DFT results

DFT (r2SCAN) run on LaRh₃Si₂ (#74), (110) slab finished: surface energy = 1.86 J/m2
DFT (r2SCAN) run on BaRh₂Si₂ (#139), (001) slab, another cut of the same face finished: surface energy = 1.01 J/m2
DFT-PBE run on ThNi (I41/amd), (001) surface, no spin finished: surface energy = 0.93 J/m2
r2SCAN+rVV10 run on LiPaO₃ (#141), (001) slab finished: surface energy = 0.51 J/m2
DFT-PBE run on BaY2Ga6 (P6/mmm), (0001) surface, another cut finished: surface energy = 0.80 J/m2
DFT (r2SCAN) run on MgAu₈ (#162), (0001) slab, another cut of the same face finished: surface energy = 0.90 J/m2
DFT (r2SCAN) run on Pt₂ZnSi (#194), (101̄2) slab finished: surface energy = 1.31 J/m2
r2SCAN+rVV10 run on YCuTe₂ (#186), (101̄1) slab finished: surface energy = 0.61 J/m2